With ωB97M-V//ωB97X-D3(BJ), we obtain for dissociative electron attachment to gas-phase SnF(OH)2 forming OH⁻ and SnF(OH) (remark: not checked against measurements) a thermochemical threshold at 0 K of -0.06 eV.
With ωB97M-V/SMD//B3LYP-D4 with no outer waters, we obtain for [InI(H2O)5]²⁺(aq) (octahedral coordination, spin singlet) a WBI(In–I) of 0.93 and a Wiberg index of the indium–water bond of 0.29.
Calculations on the gas-phase EI fragmentation SnOI2 + e⁻ → [SnOI]⁺ (rearrangement ion) + I + 2e⁻ with CCSD(T)//ωB97X-D3(BJ) (remark: not checked against measurements) yield a thermochemical threshold at 0 K of 9.39 eV.
Calculations on a Zn atom (bonded to 4 O at 1.91 to 2.07 Å) in amorphous In-Zn oxide (In:Zn = 1:3) (defect-free, quenched sample 1) with r2SCAN with semicore states (remark: such values missed their lab check; a learned potential made the glass) yield a zinc-67 quadrupolar coupling C_Q of 17.6 MHz.
With TASK on r2SCAN geometries, we obtain for Ge-substituted 4H-SiC (P63mc, 2.08% of C atoms replaced, dopant density 1.0×10²¹ cm⁻³) (uncharged dopants in a regular array, each on a quasi-cubic site next to 4 silicon atoms, r2SCAN lattice as before doping, 3m symmetry at the dopant, SOC ignored) (remark: not checked against measurements; another form is close in energy, and other methods may prefer it) a mean energy of the Ge p level in the valence band (above the valence band edge) of -0.30 eV, a bottom of the Ge p level in the valence band (above the valence band edge) of -0.45 eV, a top of the Ge p level in the valence band (above the valence band edge) of -0.14 eV, a filling of the Ge p level in the valence band of 100 % and a share on Ge of the Ge p level in the valence band of 27 %.
Calculations on an O atom (neighbours Ga at 1.77 Å (which has 3 O), In at 2.18 Å (5 O), In at 2.21 Å (5 O); 2.66 Å from the defect) at an O vacancy (charge +2; the missing O was bonded to 1 In, 1 Ga and 2 Zn; nearest metals Ga at 2.4 Å, In at 2.5 Å, Zn at 2.5 Å, Zn at 2.8 Å and Ga at 3.2 Å) in a-InGaZnO4 at a low density of 5.53 g/cm³ with LAK ΔSCF on r2SCAN geometries (remark: not checked against measurements; a learned potential made the glass; without the cell's charged background, about 0.2 eV higher per unit of positive charge) yield an oxygen 1s core-level binding energy minus its mean value in the film without defects of 0.37 eV.
With r2SCAN with HSE06 band edges, we obtain for the point defect P_N in ordered Ga0.125Al0.875N (space group #8) (ordered alloy, substitution at a 2a site surrounded by 3 aluminum and 1 gallium atoms, on average 1.91 Å away) (remark: a further charge may be stable) a highest stable defect charge state of 6 e and a lowest value of q among the stable charge states of 0.00 e.
Calculations on the reaction NH3(g) → NH2* + H* (dissociative adsorption) at two neighbouring atoms of a step's edge (bare Si and bare Si) on otherwise H-covered 4H-SiC(000-1) with bilayer steps (2.62 nm² cell) with rev-vdW-DF2//r2SCAN+rVV10 (remark: not checked against measurements; a structure isn't fully relaxed; its electronic state is in doubt) yield a reactant adsorption energy (negative if bound) of -1.27 eV and a ΔE_rxn from the separated reactants to the product of -3.41 eV.
Calculations on a freestanding (111) thin film (t = 0.46 nm) of wolfram (space group #229) (5-layer slab at 300 K, current in the [10-1] direction, from site projections within atomic spheres) with r²SCAN (remark: very sensitive to the Fermi level) yield a relative contribution of atomic layer 1 from the top to the ballistic conductance of 26.0 %, a relative contribution of atomic layer 2 from the top to the ballistic conductance of 15.1 % and a relative contribution of atomic layer 3 from the top to the ballistic conductance of 17.7 %.
With RPBE//rev-vdW-DF2, we obtain for the reaction Co(iPr-amd)* → Co(CH3CH(CH3)NC(CH2)NCH(CH3)CH3)* + H* on Si-terminated CoSi2(111) (iPr-amd: N,N'-diisopropylacetamidinate) a reaction barrier measured from the adsorbed reactant of 1.98 eV.
With r²SCAN, we obtain for the point defect C_i in beta-gallium sesquioxide (space group #12) (total magnetization (μB): 1 for q = -1, 0 for q = -2) (remark: the host also self-traps holes; such energies were too low in their lab check) a vertical emission energy for radiative hole capture at charge state -2 of 1.88 eV.
Calculations on dissociative electron ionisation of an isolated AlCl2(OH) molecule into AlCl2⁺, neutral OH and 2 outgoing electrons with r2SCAN-D4//ωB97X-D3(BJ) (remark: not checked against measurements) yield a thermochemical threshold at 0 K of 13.18 eV.
With transition-state theory on rev-vdW-DF2//r2SCAN+rVV10, we obtain for MoCl5 adsorbed on a full inhibitor layer of butylphosphonic acid (bound by BuPO3H2 + OH* → PC4H10O3* + H2O; 1.4 per nm²) on amorphous WO3 slab with a surface OH density of 4.1 per nm², modeling the native oxide on tungsten (lateral cell area: 1.46 nm²) (remark: not checked against measurements; one patch of a glass that a learned potential made; with estimated vibrations) an Arrhenius E_a for molecular desorption at 400 °C of 0.62 eV, a log10 of the molecular desorption rate constant in s⁻¹ at 250 °C of 11.2 and a log10 of the molecular desorption rate constant in s⁻¹ at 400 °C of 12.6.
With r2SCAN+rVV10//rev-vdW-DF2, we obtain for adsorbed TiI on N/Ti-terminated TiN(100) (remark: the same calculation in rev-vdW-DF2 missed its lab check) a formation energy E_f with respect to solid titanium and gaseous HI and H2 of -0.95 eV.
Calculations on La-substituted Ga0.75Sc0.25N in the zinc blende structure, with a La cation site fraction of 12.5% (zero pressure, one Ga30Sc12La6N48 SQS) with GGA-PBEsol (remark: the same calculation in HSE06 missed its lab check) yield a calculated electronic band gap (counting any defect levels) of 1.58 eV.
Calculations on a Hf atom (bonded to 6 O at 2.04 to 2.43 Å; 3.2 Å into the amorphous HfO2 from the electrode's outer plane) in a stack of W(110)/amorphous HfO2/W(110) with an excess of 6.2 O atoms nm⁻² with r2SCAN ΔSCF (remark: atoms' shifts narrowly missed their lab check; one small model of the interface; the stack has a lower, rebuilt form; a final state screened by an electron from the metal, up to 1 eV under the poorly screened one; the oxide's binding energies are probably too high) yield a ΔE_B(Hf 4f) relative to HfF4 vapor (solid referred to the Fermi level, vapor to the vacuum level) of -8.29 eV.
Calculations on regular Si-O bond near the a-La2O3/a-SiO2 interface (2.7 Å into the amorphous SiO2 from interface 1, total charge 0, reaction: Si-O + H2O → Si-OH + H-O) with HISS (remark: one path at one site in one model; more than one step, with one saddle converged; not checked against measurements) yield an E_TS relative to neutral site + H2O(g) of 0.93 eV.
With rev-vdW-DF2, we obtain for the reaction AlH(Me-amd)* → Al(Me-amd)* + H* on Al/Ni-terminated NiAl(110) (Me-amd: N,N'-dimethylacetamidinate) an Al-H bond length in the transition state (breaking bond) of 2.54 Å, an imaginary frequency of the transition state (magnitude, rigid slab) of 374 cm^-1, a net charge on the adsorbate at the saddle point (Bader partitioning) of 0.65 e and a zero-point energy correction to the forward activation energy of -0.05 eV.
With r2SCAN-D4/SMD//B3LYP-D4, we obtain for the wet-chemical oxidation of the Ge-H bond in a GeH(SiH3)(OH)-H cluster representing SiGe by aqueous HO2⁻ (3 additional explicit water molecules, 1 M etchant, stepwise oxidation) (remark: this method missed its lab check) a Gibbs energy change ΔG for forming the prereaction complex from the separated reactants at 25 °C of 2.5 kJ mol⁻¹, a ΔG of the adduct intermediate with respect to the separate reactants at 25 °C of 14.1 kJ mol⁻¹, a Gibbs free energy of TS2 (H–O bond formation, Ge–H and O–O bond cleavage) relative to the separated reactants at 25 °C of 68.3 kJ mol⁻¹ and a relative Gibbs energy of the post-reaction complex (25 °C, separated reactants as zero) of -369.5 kJ mol⁻¹.
Calculations on the reaction 6 Al(N(CH3)2)3(g) + TiCpCl3(g) → Al3Ti(s) + 3 AlCl(g) + 18 CH3NCH2(g) + 5/2 C2H2(g) + 9 H2(g) with r2SCAN+rVV10//rev-vdW-DF2 (remark: this method missed its lab check, putting depositions too far uphill) yield an electronic contribution to the reaction energy of 39.75 eV, a free energy of reaction, ΔG_r, at 200 °C and a partial pressure of 1 bar for each gas of 17.64 eV, a free energy of reaction, ΔG_r, at 300 °C and a partial pressure of 1 bar for each gas of 13.77 eV and a free energy of reaction, ΔG_r, at 400 °C and a partial pressure of 1 bar for each gas of 9.88 eV.
Calculations on cleavage of free WF4Cl2⁺ into WF3Cl2 and F with the charge retained on the F fragment with ωB97M-V//ωB97X-D3(BJ) (remark: not checked against measurements) yield a 0 K dissociation energy of 10.48 eV.
With HISS, we obtain for N_O accompanied by added F near the interface of an a-SiO2 layer on a-InGaZnO4 (model #2) (distance from interface 1 into the amorphous InGaZnO4: 3.5 Å) (remark: one site in one model; includes a wider rearrangement of the stack; an unsure charge correction; not checked against measurements) an E_bind of F (isolated-atom reference, positive = stable against loss of the atom), E_F at the amorphous InGaZnO4 VBM of 12.28 eV and an energy required to remove the F atom to a free atom, with the Fermi level at midgap of amorphous InGaZnO4 of 6.75 eV.
With r2SCAN-D4/SMD//B3LYP-D4, we obtain for Ge–O bond scission by HF in water for GeH2(GeH3)–OH (a cluster model of Ge) (3 additional explicit H₂O, etchant at 1 mol L⁻¹, associative reaction path) (remark: this method missed its lab check) a Δ‡G at 25 °C (greatest increase from the reactants or any preceding local minimum) of 53.7 kJ mol⁻¹ and a log10 k (Eyring, per bond, k in s⁻¹, 25 °C, 1 M etchant) of 3.4.
Calculations on Cl bound to the Sc vacancy in scandium trialuminide (space group #221) with r²SCAN (remark: not checked against measurements) yield a log₁₀(N_vac/N_host) for a trapped Cl fraction of 0.5 at T = 100 °C of -33.9, a log₁₀(N_vac/N_host) for a trapped Cl fraction of 0.5 at T = 400 °C of -18.6 and a log₁₀(N_vac/N_host) for a trapped Cl fraction of 0.5 at T = 800 °C of -11.5.
With LDA on r2SCAN+rVV10 geometries, we obtain for a vacancy of O at the 180° domain wall on (010) in polar orthorhombic (Pca21) Hf0.5Zr0.5O2 (with the tetragonal pattern reversed and the polar layers in register, which is locally Pbca, cations ordered in planes that alternate along c, charge +1, defect at (0.25, 0.25, 0.25) of the non-polar parent's cell, 4-fold O site, one defect per 53 Å² of wall, wall moving with oxygen crossing the cation plane) (remark: not checked against measurements) an activation energy for motion of an equal area of pristine domain wall of 0.766 eV.
With r2SCAN+rVV10, we obtain for a free-standing (101) slab of polar orthorhombic (Pca21) Hf0.5Zr0.5O2 with 8 cation layers (polar axis along c, alternating Hf and Zr planes, 5 H2O adsorbed per 37 Å² surface cell on each side) (remark: not checked against measurements) a Δd_1,2/d_bulk (cation layers counted from the positive-polarization face) of -7.7 %, a Δd_2,3/d_bulk (cation layers counted from the positive-polarization face) of 2.5 %, a Δd_3,4/d_bulk (cation layers counted from the positive-polarization face) of 1.3 %, a Δd_4,5/d_bulk (cation layers counted from the positive-polarization face) of 0.8 %, a Δd_5,6/d_bulk (cation layers counted from the positive-polarization face) of 1.0 % and a Δd_6,7/d_bulk (cation layers counted from the positive-polarization face) of 0.7 %.
With r2SCAN + harmonic transition-state theory, we obtain for an O dangling bond (backed by one Si) near the interface of SiO2 on Si(001) (3.8 Å into the amorphous SiO2 from interface 1, total charge 0, reaction: O-H + H′2 → O-H′ + HH′) (remark: one path at one site in one model; only H's modes are counted; no tunnelling; the same calculation in HSE06 missed its lab check) a k_H/k_D for the reverse reaction at 125 °C of 2.9 and a k_H/k_D for the reverse reaction at 400 °C of 2.5.
With LAK on r2SCAN geometries, we obtain for a Zn atom (bonded to 4 O; 2.61 Å from the defect) at interstitial H (charge -1; as a hydroxyl; nearest metals In at 2.6 Å, Zn at 2.6 Å, In at 2.6 Å, In at 2.6 Å and Zn at 2.7 Å) in amorphous InGaZnO_x (In/Ga/Zn molar ratio 2/1/1) (remark: such values missed their lab check; a learned potential made the glass; it may ionize in a larger cell; metals trap two of the electrons, and in HSE06 such forms are almost never as stable as charge +1) a zinc-67 quadrupolar coupling C_Q of 34.0 MHz.
With RPBE//rev-vdW-DF2, we obtain for SiH2I adsorbed on Ni/Si-terminated NiSi(111) precovered with 1.9 (Cp) per nm² (1.54 nm² cell) (remark: the same calculation in rev-vdW-DF2 missed its lab check on clean surfaces; the clean surface's cell may differ in width) a change in adsorbate binding energy from the clean surface (positive = weakened, negative = strengthened) of 0.01 eV.
Calculations on an ordered monolayer of the amine C10H6F17N (R-NH2 → RNH2*, R = 1H,1H,2H,2H-perfluorodecyl) on bare monoclinic HfO2(-111) (2.29 molecules per nm², 1 per cell) with rev-vdW-DF2 (remark: this kind of calculation missed its lab check; such tilts were far too large) yield a chain tilt angle from the surface normal of 56 deg.
With DD-PBE0, we obtain for O-site vacancy in 5:1 Ga:Zn amorphous oxide (cation atomic ratio) (sample #2 (174 atoms), Fermi level at the CBM, relative to ½O2) (remark: a learned potential made the glass; not checked against measurements) a minimum formation energy among the sites for charge +2 of 4.55 eV and a minimum formation energy among the sites for charge 0 of 3.08 eV.
Calculations on a shorted capacitor of polar (Pca21) Hf0.5Zr0.5O2 (001) between Ti-ended TiN(111) electrodes (8 cation planes thick, ordered alloy, rock-salt TiN strained to fit the film, abrupt single-domain model, polarization counted from cubic fluorite, with 1/2 F added for each outermost cation at its top interface, polarized toward the top interface) with LDA on r2SCAN+rVV10 geometries (remark: not checked against measurements; the reference film became distorted at an interface; includes any change in the interface's reconstruction) yield an energy change from the stoichiometric interface (relative to F2 at 0 K, uncorrected) of -4.96 eV per F added.